- YPt2Pb (P63/mmc): r2SCAN G-modulus 37 GPa, elastic modulus 101 GPa
- elpasolite Rb2NaYF6 (Fm-3m): r2SCAN G-modulus 22.8 GPa, elastic modulus 58 GPa
- Li2CaTa2O7 (I4/mmm): r2SCAN G-modulus 86 GPa, elastic modulus 209 GPa
- Ti4GeSiC2 (P-6m2): r2SCAN G-modulus 121 GPa, elastic modulus 294 GPa
- tungsten hemiboride (I4/mcm): PBE G-modulus 155 GPa, elastic modulus 403 GPa
- NaBO2 (P21/c): r2SCAN+rVV10 G-modulus 42.6 GPa, elastic modulus 106 GPa
- TaPd (P4/nmm): PBE G-modulus 69.7 GPa, elastic modulus 188 GPa
- BiTa7O19 (P-6c2): r2SCAN+rVV10 G-modulus 50 GPa, elastic modulus 138 GPa
- Hf2Co (Fddd), no spin: PBE G-modulus 15 GPa, elastic modulus 43 GPa
- GdMoB2 (Pnma): r2SCAN G-modulus 106 GPa, elastic modulus 264 GPa
- LaCoIrSi2 (I-4m2): PBE G-modulus 86.2 GPa, elastic modulus 213 GPa
- RbNiO2 (C2/m): r2SCAN+rVV10 G-modulus 17 GPa, elastic modulus 45 GPa
- GdCu2Ge2 (I4/mmm): r2SCAN G-modulus 61 GPa, elastic modulus 155 GPa
- TbCuZn (Imm2): PBE G-modulus 16 GPa, elastic modulus 44 GPa
- CsNaV2O6 (I4/mmm): r2SCAN G-modulus 12.5 GPa, elastic modulus 33 GPa
- TiIrPt2 (P4/mmm): r2SCAN G-modulus 149.3 GPa, elastic modulus 381 GPa